First-principles data

compound  space group  case  method  remark  result
Si(001)-(2×1) slab with the remaining surface sites passivated by hydrogen  -  band of the antisymmetric Si-H stretch of SiH3 bonded to Si (2 modes per cell) at the reacting site after the step SiH3CH3(g) → SiH3* + CH3* (at the two atoms of one dimer (bare Si and bare Si)), in-plane cell area of 2.4 nm²  r2SCAN+rVV10  the product may have lower forms  intensity-weighted ⟨ν̃_harm⟩ 2206 cm⁻¹; anharmonic frequency (Morse estimate) 2129 cm⁻¹; ν̃_harm with H replaced by ²H 1593 cm⁻¹
bare Al(111) surface  -  band of the skeletal bend at C bonded to O and Ru (mixed with the skeletal bend at Ru bonded to three Al and six C; the 3rd highest in wavenumber of 3 such; one mode per cell) at the reacting site after the step Ru(dmbd)(CO)3 → Ru(dmbd)(CO)2* + CO* (dmbd = 2,3-dimethylbutadiene), in-plane cell area of 1.1 nm²  rev-vdW-DF2  such values missed their lab check in r2SCAN+rVV10; the product may have lower forms  wave number (harmonic) 383 cm⁻¹
α-cristobalite SiO2(101) slab bearing 4.9 single silanols (≡Si-OH) per square nanometer of surface  -  band of the Si-O stretch of OH bonded to Si (one mode per cell) at the reacting site after the step Zr-O-H* + Hf(NMe2)4 → Zr-O-Hf(NMe2)3* + HNMe2 (earlier: ZrCl4 binds at O-H and loses Cl as HCl, then H2O replaces the grafted group's Cl with OH, releasing HCl (three times)), in-plane cell area of 1.6 nm²  rev-vdW-DF2  such values missed their lab check in r2SCAN+rVV10; the product may have lower forms  wave number (harmonic) 963 cm⁻¹
bare Rh(111) surface  -  band of the antisymmetric C-H stretch of CH3 bonded to two Rh (one mode per cell) at the reacting site after the step AlMe3 → AlMe2* + Me*, in-plane cell area of 1.0 nm²  r2SCAN+rVV10  such values missed their lab check in r2SCAN+rVV10; the product may have lower forms  wave number (harmonic) 3059 cm⁻¹; anharmonic frequency (Morse estimate) 2923 cm⁻¹; ν̃_harm with H replaced by ²H 2267 cm⁻¹
alpha-aluminium oxide  -  C atom occupying an Al lattice site complexed with a Cl atom occupying an O lattice site, charge +1, C1 symmetry, local vibrational mode: the 2nd highest of 3  RPBE at r2SCAN's lattice  its lab check passed, but had no case like this  wave number within the harmonic approximation 992 cm⁻¹
gallium monophosphide  -  Mg atom occupying a Ga lattice site complexed with an O atom occupying a P lattice site, charge -1, Cs symmetry, local vibrational mode: the 2nd highest of 3  DFT-r2SCAN  -  wave number within the harmonic approximation 499 cm⁻¹; harmonic frequency calculated in the 64-atom host supercell with one k-point 497 cm⁻¹; harmonic wavenumber after ¹⁶O → ¹⁸O isotopic substitution of the defect's oxygen 474 cm⁻¹
clean Ge(001)-2×1  -  band of the bend of SiH bonded to two Cl and Ge (the higher in wavenumber of 2 such; one mode per cell) at the reacting site after the step SiH2Cl2(g) → SiHCl2* + H* (at the two atoms of one dimer (bare Ge and bare Ge)), 2.6 nm² cell  rev-vdW-DF2  the product may have lower forms  wave number (harmonic) 741 cm⁻¹
bare InP(110)  -  band of the P-Si stretch of Si bonded to three C and P (one mode per cell) at the reacting site after the step SiMe3(NMe2) → SiMe3* + NMe2*, in-plane cell area of 1.5 nm²  rev-vdW-DF2  the product may have lower forms  wave number (harmonic) 410 cm⁻¹
gallium mononitride  -  Sn atom occupying a Ga lattice site complexed with F at an interstitial site, charge 0, Cs symmetry, local vibrational mode: the 3rd highest of 6, mostly of atoms other than the defect's F  PBEsol at r2SCAN's lattice  may lie within the host's longitudinal optical band  wave number within the harmonic approximation 760 cm⁻¹
A-type lanthanum(III) oxide  -  Si atom occupying a La lattice site complexed with an Y atom occupying a La lattice site, charge +1, C1 but nearly Cs symmetry, local vibrational mode: the highest of 4, mainly a stretch of O-Si  HSE06 at r2SCAN's lattice  its lab check passed, but had no case like this  wave number within the harmonic approximation 887 cm⁻¹
zinc telluride  -  Al atom occupying a Zn lattice site complexed with a vacant Te site, charge +1, Cs symmetry, local vibrational mode: the 2nd highest of 4  PBEsol at r2SCAN's lattice  the structure may be metastable in r2SCAN  harmonic frequency calculated in the 64-atom host supercell with one k-point 262 cm⁻¹
o-hafnium dioxide  #29  Y atom occupying a Hf lattice site complexed with H at an interstitial site, charge -2, C1 symmetry, local vibrational mode: the 2nd highest of 3  PBEsol at r2SCAN's lattice  -  harmonic frequency calculated in the 96-atom host supercell with one k-point 1221 cm⁻¹
4H-carborundum  -  Mg atom occupying a Si lattice site complexed with Si on the C site, 4H polytype, charge +3, Cs symmetry, local vibrational mode: the 3rd highest of 4, mostly of atoms other than the defect's Si, in a phonon gap  RPBE at r2SCAN's lattice  its lab check passed, but had no case like this  wave number within the harmonic approximation 652 cm⁻¹
bare W(110)  -  band of the C-O stretch of CO bonded to Mo (the highest in wavenumber of 3 such; one mode per cell) at the reacting site after the step Mo(CO)6 → Mo(CO)5* + CO*, 1.1 nm² cell  rev-vdW-DF2  such values missed their lab check in r2SCAN+rVV10; the product may have lower forms  wave number (harmonic) 2040 cm⁻¹
diamond(111) with 1 ML of H (one on each surface C atom)  -  band of the antisymmetric Hf-N stretch of N bonded to two C and Hf (mixed with the torsion of CH3 bonded to N; skeletal bend at N bonded to two C and Hf; 2 modes per cell) at the reacting site after the step C-H* + Hf(NMe2)4 → C-Hf(NMe2)3* + HNMe2, in-plane cell area of 0.9 nm²  rev-vdW-DF2  the product may have lower forms; less sure, as it couples to atoms that were held  intensity-weighted ⟨ν̃_harm⟩ 297 cm⁻¹
bare Ru(0001) surface  -  band of the symmetric C-H stretch of CH3 bonded to Al and Ru (one mode per cell) at the reacting site after the step AlMe3 → AlMe2* + Me*, in-plane cell area of 1.0 nm²  rev-vdW-DF2  such values missed their lab check in r2SCAN+rVV10; the product may have lower forms  wave number (harmonic) 2827 cm⁻¹
bixbyite indium sesquioxide  #206  Be atom occupying an In lattice site, charge -1, C1 symmetry, local vibrational mode: the 2nd highest of 3 found about its light atoms  PBEsol at r2SCAN's lattice  its lab check passed, but had no case like this  wave number within the harmonic approximation 720 cm⁻¹
amorphous InGaZnO4 surface model (OH coverage = 6.9 nm⁻²)  -  band of the rock of SiH2 bonded to N and O (one mode per cell) at the reacting site before the step O-SiH2(NEt2)* + H2O → O-SiH2(OH)* + HNEt2 (earlier: SiH2(NEt2)2 binds at O-H and loses NEt2 as HNEt2), in-plane cell area of 1.2 nm²  r2SCAN+rVV10  such values missed their lab check in r2SCAN+rVV10; one small patch, and a learned potential made the glass  wave number (harmonic) 709 cm⁻¹
β-Si3N4(0001) with 6.0 NH2/nm² and 6.0 NH/nm²  -  band of the bend of NH bonded to two Si (mixed with the antisymmetric Si-N stretch of NH bonded to two Si; the 2nd highest in wavenumber of 3 such; one mode per cell) at the reacting site before the step N-HfCl3* + NH3 → N-HfCl2(NH2)* + HCl (earlier: HfCl4 binds at N-H and loses Cl as HCl), in-plane cell area of 1.5 nm²  rev-vdW-DF2  such values missed their lab check in r2SCAN+rVV10  wave number (harmonic) 1140 cm⁻¹
bare Ir(111) surface  -  band of the antisymmetric Si-C stretch of CH3 bonded to Si (mixed with the rock of CH3 bonded to Si; 2 modes per cell) at the reacting site before the step SiMe3* → SiMe2* + Me* (earlier: SiMe3(NMe2) dissociates at its bond to NMe2), in-plane cell area of 1.0 nm²  DFT-PBEsol  such values missed their lab check in r2SCAN+rVV10  intensity-weighted ⟨ν̃_harm⟩ 641 cm⁻¹
hafnium zirconate  #7  N atom occupying an O lattice site complexed with a Ta atom occupying a Hf lattice site, polar orthorhombic phase, Hf and Zr in alternate (001) planes, charge +2, at a 3-fold site of O, C1 symmetry, local vibrational mode: the only one  PBEsol at r2SCAN's lattice  its lab check passed, but had no case like this; may lie within the host's longitudinal optical band  wave number within the harmonic approximation 819 cm⁻¹
zinc-blende GaAs  F-43m  Be on Ga's site next to Si on Ga's site, charge 0, Cs symmetry, local vibrational mode: the 5th highest of 6  DFT-r2SCAN  -  wave number within the harmonic approximation 369 cm⁻¹; harmonic wavenumber for ²⁸Si → ³⁰Si isotopic substitution at the Si atom of the defect 359 cm⁻¹
bare AlN(10-10)  -  band of the antisymmetric N-C stretch of CH3 bonded to N (one mode per cell) at the reacting site after the step SiMe3(NMe2) → SiMe3* + NMe2*, in-plane cell area of 0.9 nm²  DFT-PBEsol  the product may have lower forms  wave number (harmonic) 1177 cm⁻¹
bare Mo(110) surface  -  band of the C-H stretch of CH3 bonded to Ga and Mo (the higher in wavenumber of 2 such; one mode per cell) at the reacting site after the step GaMe3 → GaMe2* + Me*, in-plane cell area of 1.1 nm²  rev-vdW-DF2  such values missed their lab check in r2SCAN+rVV10; the product may have lower forms  wave number (harmonic) 2949 cm⁻¹